Calculated properties

We ran PET-OMat-S (machine-learned potential) on CuK$_{2}$As [Cmcm] and found that its average volume per atom is 28 Å³ per atom.
When ordered Sc$_{0.25}$Al$_{0.75}$N [P3m1] (+1% (0001) biaxial strain) is calculated with LDA, the average volume per atom is 11 Å³ per atom.
We ran LDA on RbCl$_{2}$F [P4/mmm] and found that its average volume per atom is 24 Å³ per atom.
We ran LDA on InCu$_{4}$Pd [F$\bar{4}$3m] and found that its average volume per atom is 13 Å³ per atom.